Calculated properties

SiH3SiH2SiH2 on I-covered, Si-terminated TiSi2(111) (C54 phase, I coverage 5.9 nm⁻²), supercell area of 1.36 nm²
functional: rev-vdW-DF2
remark: the surface itself rearranges; an adsorbed state may be short-lived; the layer has a lower arrangement that the search missed
shortest bond from adsorbate Si to surface Si: 2.39 Å
shortest bond from adsorbate Si to surface Ti: 2.62 Å
shortest bond from adsorbate H to surface Ti: 1.81 Å
longest Si-H bond length within the adsorbate: 1.71 Å
longest Si-Si bond length within the adsorbate: 2.39 Å